Computed values

With GGA-PBEsol, we obtain for cubic perovskite CaMoO₃ (remark: without LO-TO splitting) an ω_max(Γ) of 712 cm^-1.